First-principles data

c-[CCCHCHCHCH]* + O* → c-[CCCCHCHCH]* + OH* on Ir(111) by optB88-vdW//rev-vdW-DF2 (remark: the same calculation in rev-vdW-DF2 missed its lab check) -> transition-state energy relative to the separately adsorbed reactants 1.70 eV
HI* + O* → OH* + I* on Mo(110) by rev-vdW-DF2 (remark: this method missed its lab check) -> transition-state energy relative to the separately adsorbed reactants 0.10 eV
surface reaction CH3CH2C(O)CHCCHCHCH(ads) + O(ads) → CH3CHC(O)CHCCHCHCH(ads) + OH(ads) on Ru(0001) by optB88-vdW//rev-vdW-DF2 (remark: the same calculation in rev-vdW-DF2 missed its lab check; the barrier may be too low, as DFT didn't follow the whole path) -> transition-state energy relative to the separately adsorbed reactants 1.10 eV
surface reaction RhCl3(ads) + Zn(ads) → RhCl2(ads) + ZnCl(ads) on Rh(111) by optB88-vdW//rev-vdW-DF2 (remark: the same calculation in rev-vdW-DF2 missed its lab check) -> transition-state energy relative to the separately adsorbed reactants 0.07 eV
the reaction WOCl4* + SiH3* → WOCl3* + SiH3Cl* on Si-terminated tetragonal WSi2(112) by rev-vdW-DF2 (remark: this method missed its lab check; further bonds break past the saddle) -> transition-state energy relative to the separately adsorbed reactants 1.14 eV
reaction Al(N(CH3)2)2* + TiCpCl3* → Al(N(CH3)2)2Cl* + TiCpCl2* on Al-terminated γ-TiAl(110) by r2SCAN+rVV10//rev-vdW-DF2 (remark: the same calculation in rev-vdW-DF2 missed its lab check; the energy of spin polarization is rev-vdW-DF2's; close to its periodic image, so may depend on the cell's size; may be too high, as its change with spin is borrowed; a lower minimum lies just before the saddle; the slab's lower magnetic state isn't used; the top lies below the separated reactants or products) -> transition-state energy relative to the separately adsorbed reactants -0.40 eV
reaction TiBr4* + SiCl3* → TiBr3* + SiBrCl3* on Si-terminated C49-TiSi2(021) (axes a < c < b) by RPBE//rev-vdW-DF2 (remark: the path may rise further; only an estimate, as no saddle converged; further bonds break past the saddle; the top lies below the separated reactants or products) -> transition-state energy relative to the separately adsorbed reactants 0.07 eV
elementary step MoCl4* + H* → MoCl3* + HCl* on hexagonal MoSi2(10-11) with Si termination by optB88-vdW//rev-vdW-DF2 (remark: the same calculation in rev-vdW-DF2 missed its lab check; the surface itself rearranges; the saddle is only one stage's, and another may be higher; DFT didn't follow the whole path) -> transition-state energy relative to the separately adsorbed reactants 1.20 eV
the reaction MoONCl* + H* → MoON* + HCl* on Mo/N-terminated β-Mo2N(001) by r2SCAN+rVV10//rev-vdW-DF2 (remark: the same calculation in rev-vdW-DF2 missed its lab check; only an estimate, as no saddle converged) -> transition-state energy relative to the separately adsorbed reactants 2.69 eV
surface reaction CH3CH(ads) + O(ads) → CH2CH(ads) + OH(ads) on Pt(111) by RPBE//rev-vdW-DF2 -> transition-state energy relative to the separately adsorbed reactants 1.16 eV
reaction Ni(CH2CHCH2)(Cp)* + H* → Ni(CH2CHCH2)* + CpH* on Ni/Si-terminated NiSi(111) by rev-vdW-DF2 (remark: this method missed its lab check; the path may rise further; the barrier may be far too high, as the path may not begin at the reactant's lowest pose; only an estimate, as no saddle converged) -> transition-state energy relative to the separately adsorbed reactants 1.65 eV